First-principles data

compound; symmetry; system; functional; remark; result
reaction Si2* → 2 Si* on Si-terminated IrSi(011) (axes b < a < c); -; -; rev-vdW-DF2; this method missed its lab check; activation barrier from the adsorbed reactant 0.17 eV
reaction CF3CH=CHCF3(g) → CF3CHCCF3(g) + H(g); -; parent molecule: (E)-1,1,1,4,4,4-hexafluoro-2-butene; ωB97M-V//ωB97X-D3(BJ); not checked against measurements; bond dissociation energy at 0 K 4.93 eV
bare TiN(100); -; reacted hexafluorobutadiene (split into C4F5 (on Ti) and F (on Ti)), coverage 0.86 per nm²; r²SCAN on r²SCAN+rVV10 geometries; other products may be lower; work function with the adsorbate 3.94 eV
OH-covered SiO2 (101) surface (α-cristobalite model) with 4.9 (Si-O)3Si-OH groups per nm²; -; "etch step (*O)2SiF2 + CF2(g) → (*O)SiF2-CF2-*O (CF2 inserting into the Si-O back bond; once the site has reacted with 1 HF), 1.63 nm^2 surface supercell"; ωB97M-V//r²SCAN+rVV10 with a CCSD(T) cluster correction; r2SCAN+rVV10 missed its lab check on barriers; "activation barrier (from the adsorbed state) 0.91 eV; transition-state energy (relative to the separated reactants) 0.57 eV; reverse barrier 1.27 eV"
HfO2/SiO2 on (001) Si0.75Ge0.25 coherently strained to silicon; -; "Si dangling bond (backed by one Ge, one O and one Si) (charge 0; spin moment 1 μB; 0.6 Å into the Si0.75Ge0.25 from the Si0.75Ge0.25/SiO2 interface at the channel's upper face; nearest its centre are Si at 0.0 Å, O at 1.7 Å and Si at 2.3 Å) in a stack"; PBEsol on HSE06 geometries; "atoms' shifts narrowly missed their lab check; one small model of the interface; the alloy is an ordered stand-in"; "initial-state Si 2p binding-energy shift caused by the defect (one atom 0.0 Å from the defect's centre) 0.14 eV; initial-state O 1s binding-energy shift caused by the defect (one atom 1.7 Å from the defect's centre) 0.00 eV; initial-state Si 2p binding-energy shift caused by the defect (one atom 2.3 Å from the defect's centre) 0.05 eV; initial-state Ge 2p binding-energy shift caused by the defect (one atom 2.3 Å from the defect's centre) 0.06 eV; initial-state O 1s binding-energy shift caused by the defect (one atom 3.0 Å from the defect's centre) 0.08 eV; initial-state Si 2p binding-energy shift caused by the defect (one atom 3.2 Å from the defect's centre) -0.04 eV"
gaseous TiCl3; -; name: titanium trichloride; binary-encounter-Bethe (BEB) theory on Hartree-Fock orbitals with an ωB97M-V threshold; "not checked against measurements; Hartree-Fock's electronic state may differ from DFT's"; "total electron-impact ionization cross section at 10 eV 0.0982 Å²; total electron-impact ionization cross section at 12 eV 0.467 Å²; total electron-impact ionization cross section at 15 eV 1.70 Å²; total electron-impact ionization cross section at 20 eV 4.93 Å²; total electron-impact ionization cross section at 30 eV 8.87 Å²; total electron-impact ionization cross section at 50 eV 11.9 Å²"
AlH2(EtCp) adsorbed on Al/Co-terminated CoAl(110); -; -; optB88-vdW//rev-vdW-DF2; "the same calculation in rev-vdW-DF2 missed its lab check on binding energies; some starts fell apart, so it may be short-lived"; "harmonic free energy of adsorption at 10 Pa (200 °C) -2.13 eV; harmonic free energy of adsorption at 10 Pa (300 °C) -1.80 eV; harmonic free energy of adsorption at 10 Pa (400 °C) -1.48 eV"
polar dissociation of an isolated HOF molecule to OH⁺ and F⁻ by electron impact; -; -; CCSD(T)//ωB97X-D3(BJ); not checked against measurements; thermochemical threshold energy at 0 K 11.57 eV
RuO4; P-43n; -; RPBE//rev-vdW-DF2; not checked against measurements; "harmonic free energy of formation at 200 °C (from solid Ru and O2 gas at 1 bar) -0.325 eV/atom; harmonic free energy of formation at 300 °C (from solid Ru and O2 gas at 1 bar) -0.264 eV/atom; harmonic free energy of formation at 400 °C (from solid Ru and O2 gas at 1 bar) -0.204 eV/atom"
amorphous In-Ga oxide (In:Ga = 3:1); -; "In atom (neighbours O at 2.09, 2.13, 2.16, 2.17 and 2.35 Å; H at 1.90 Å; nearest metal In at 3.05 Å; 1.9 Å from the defect) at interstitial H (charge -1; as H on metal; nearest metals In at 1.9 Å, In at 2.0 Å, In at 3.2 Å, In at 3.4 Å and In at 3.5 Å)"; HSE06 ΔSCF on r²SCAN geometries; "not checked against measurements; a learned potential made the glass; usually not the lowest form at this charge; without the cell's charged background, about 0.2 eV higher per unit of positive charge"; core-level In 3d binding-energy shift (relative to its element's mean in the defect-free film) -0.36 eV
interstitial H in amorphous In-Zn oxide (In:Zn = 1:2); -; 156-atom sample no. 7, Fermi level at the conduction band minimum, against ½H2; DD-PBE0; "a learned potential made the glass; not checked against measurements; includes a lasting rearrangement of the glass"; formation energy at the most stable site (charge -1, as a hydroxyl beside two trapped electrons) -0.22 eV
the gas-phase ion-pair formation e⁻ + SiF3(OSiMe3) → SiF3⁻ + OSiMe3⁺ (rearranged) + e⁻; -; -; r²SCAN-D4//ωB97X-D3(BJ); not checked against measurements; thermochemical threshold energy at 0 K 9.94 eV
rutile tin dioxide; P42/mnm; substitutional aluminum on the tin site, charge +1, spin 1, about C1 symmetry, nucleus: Sn with 6 O at 2.06 to 2.08 Å, 4.67 Å from the atom with the most spin; DD-PBE0 on HSE06 geometries; the isotropic part lacks core polarization; "isotropic ¹¹⁹Sn hyperfine coupling a 11.3 MHz; axial ¹¹⁹Sn hyperfine coupling b (A∥ = a + 2b) -0.66 MHz"
pristine Ru(0001); -; "reaction AlMe3 → AlMe2* + Me* (AlMe3 = trimethylaluminium) at a full inhibitor layer of bis(dimethylamino)dimethylsilane (bound by SiMe2(NMe2)2 → SiC6H17N2* + ½ H2; 1.9 per nm²), simulation cell cross-section 1.57 nm²"; rev-vdW-DF2//r²SCAN+rVV10; "not checked against measurements; from a constrained structure, not a true saddle; the inhibitors move aside, over an unknown barrier; the top may be a constrained point on the way into the layer"; transition-state energy (relative to the separated reactants) -0.03 eV
Fe; Im-3m; Cr on Fe's site at the 1/2⟨111⟩ edge dislocation, Burgers vector 1/2⟨111⟩, line along ⟨112⟩, glide plane (110), one defect per 7.0 Å of line; RPBE; functionals differ widely in iron; Hirshfeld moment of Cr (in the bulk) 1.92 μB
Pb2ZrTiO6; R3m; Mo on Zr's site; r2SCAN; -; "distance from the Mo atom to its nearest neighbour, O (charge +2) 1.80 Å; displacement of the Mo atom from the lattice site (charge +2) 0.02 Å; distance from the Mo atom to its nearest neighbour, O (charge +1) 1.77 Å; displacement of the Mo atom from the lattice site (charge +1) 0.04 Å; distance from the Mo atom to its nearest neighbour, O (charge 0) 1.91 Å; displacement of the Mo atom from the lattice site (charge 0) 0.08 Å"
Ta(NMe2)5 adsorbed on bare Ge(100), with buckled dimers (p(2×2)); -; adsorbed without dissociation, 0.78/nm²; r²SCAN+rVV10; "partly dissociated, with a bond stretched by over 18%; at best metastable, as a reacted form is lower in r2SCAN+rVV10"; "net Bader charge on the adsorbate 0.12 e; vacuum level shift on adsorption -1.85 eV"
aqueous conversion of [Ce(HO2)2(H2O)5]²⁺ (tricapped trigonal prismatic, singlet, ligand bound by 2 O and 2 OH, protonated at coordinated O ×2) to [Ce(HO2)2(H2O)6]²⁺ (bicapped square antiprismatic, singlet, ligand bound by 2 O and 2 OH, protonated at coordinated O ×2); -; "balanced by liquid water; ligand, in any protonation state: peroxide"; ωB97M-V/SMD//B3LYP-D4 with 12 explicit outer waters and a learned potential's vibrations; "not checked against measurements; unsure by about 10 kJ/mol"; standard Gibbs energy change at 25 °C 22.0 kJ/mol
CH3NHCH2CH2 adsorbed on Ni(111); -; -; RPBE//rev-vdW-DF2; the same calculation in rev-vdW-DF2 missed its lab check; formation energy (against CH4(g), NH3(g) and H2(g)) 3.49 eV
amorphous 2:1:2 indium-gallium-zinc oxide; -; "O atom (bonded to 1 In, 1 Ga and 2 Zn; 2.94 Å from the defect) at an O vacancy holding one H (charge -1; as H on metal; the missing O was bonded to 1 In, 1 Ga and 1 Zn; nearest metals Ga at 1.8 Å, Zn at 2.0 Å, In at 2.5 Å, Zn at 3.0 Å and Zn at 3.3 Å)"; HSE06 on r²SCAN geometries; "such values missed their lab check; a learned potential made the glass; it may ionize in a larger cell; metals trap two of the electrons, and in HSE06 such forms are almost never as stable as charge +1; includes a lasting rearrangement of the glass; the sign means little, as η is near 1"; quadrupole coupling C_Q of ¹⁷O 2.26 MHz
amorphous 5:1:3 indium-gallium-zinc oxide; -; "Zn atom (bonded to 5 O; to 4 O without the defect; 3.89 Å from the defect) at interstitial H (charge -1; as a hydroxyl; nearest metals Zn at 2.4 Å, Zn at 2.5 Å, In at 2.5 Å, In at 2.9 Å and In at 3.3 Å)"; LAK on r²SCAN geometries; "such values missed their lab check; a learned potential made the glass; it may ionize in a larger cell; metals trap two of the electrons, and in HSE06 such forms are almost never as stable as charge +1; includes a lasting rearrangement of the glass; the sign means little, as η is near 1"; quadrupole coupling C_Q of ⁶⁷Zn -20.1 MHz
gas-phase reaction BiH2(NH2) → BiH2 + NH2; -; -; r²SCAN-D4//PBE0-D3(BJ); not checked against measurements; bond dissociation enthalpy at 298 K 201.3 kJ/mol
gallium zinc oxide (amorphous, 1 Ga per 1 Zn); -; "Ga atom (with a share of the trapped electrons; neighbours O at 1.83, 1.90 and 1.95 Å; nearest metal Ga at 2.38 Å; 2.29 Å from the defect) at an O vacancy holding one H (charge -1; as H on metal; the missing O was bonded to 3 Ga; nearest metals Ga at 1.8 Å, Ga at 1.9 Å, Ga at 2.3 Å, Zn at 3.1 Å and Zn at 3.2 Å)"; r2SCAN; "not checked against measurements; a learned potential made the glass; metals trap two of the electrons, and in HSE06 such forms are almost never as stable as charge +1; without the cell's charged background, about 0.2 eV higher per unit of positive charge; with the core hole its sign may differ"; "initial-state Ga 1s binding-energy shift (relative to its element's mean in the defect-free film) -0.07 eV; initial-state Ga 1s binding-energy shift (relative to the same atom without the defect) -0.18 eV"
I adsorbed on clean Cu(100), coverage 3.9 nm⁻²; -; 1.01 nm^2 surface supercell; r²SCAN+rVV10; from a provisional projection; "mean ICOHP of the intact back bonds to Cu before the modification (surface Cu bonded to 1 I of the added atoms) -0.91 eV; mean ICOHP of the intact back bonds to Cu after the modification (surface Cu bonded to 1 I of the added atoms) -0.88 eV"
gaseous Al(NH2)2⁻; -; singlet, anion of: diamidoaluminium; ωB97X-D3(BJ); -; "Al-N distance (center to ligand) 1.859 Å; N-Al-N angle 99 degrees"
elementary step *SiHI → *SiH + *I on the Si/Ti-terminated (131) facet of TiSi2 (C54 structure, a < b < c); -; -; r²SCAN+rVV10//rev-vdW-DF2; not checked against measurements; reaction energy (each species adsorbed separately) -0.42 eV
gaseous ZrS2; -; name: zirconium disulfide; B2GP-PLYP-D3(BJ)//ωB97X-D3(BJ); not checked against measurements; "adiabatic ionization energy 8.08 eV; vertical electron affinity 1.97 eV; adiabatic electron affinity 2.09 eV; anion vertical detachment energy 2.14 eV"
the reaction IrF6* + Si* → IrF5* + SiF* on Ir(111); -; -; r²SCAN+rVV10//rev-vdW-DF2; this method puts whole depositions too far uphill; reaction energy (each species adsorbed separately) -2.92 eV
gaseous GeH2(NHMe2); -; name: (dimethylamine)dihydridogermanium; r²SCAN-D4//ωB97X-D3(BJ); not checked against measurements; "vertical ionization energy 7.62 eV; adiabatic ionization energy 7.00 eV; adiabatic electron affinity (the anion is in loosely held pieces) 0.32 eV; anion vertical detachment energy (the anion is in loosely held pieces) 1.59 eV"
monoclinic ZrO2; P21/c; vacancy of O, charge +1, spin 1/2, on the O site with 3 Zr at a mean 2.09 Å, about C1 symmetry, nucleus: Zr with 6 O at 2.04 to 2.26 Å, 3.47 Å from the atom with the most spin; HSE06; "hardly checked against measurements for such a metal; much of the isotropic part may be the PAW potential's error; the isotropic part is numerically unsure by about 3 MHz; the orbital term is left out, and may be large; the isotropic part lacks core polarization"; isotropic ⁹¹Zr hyperfine coupling a -26.1 MHz
HfO2 (polar orthorhombic, No. 29) doped with Si and Sn on 3.12% and 3.12% of the cation sites respectively; -; fully relaxed, single Hf30SiSnO64 SQS; LDA; not checked against measurements; "lattice constant a 5.194 Å; lattice constant b 4.962 Å; lattice constant c 4.988 Å"
pseudomorphic Pd film on Cu(111); -; -; r²SCAN+rVV10; this method missed its lab check on wetting; "binding energy per atom of the first monolayer against free atoms (positive if bound) 4.44 eV; energy per atom to bury the first monolayer under the substrate's top layer 0.13 eV"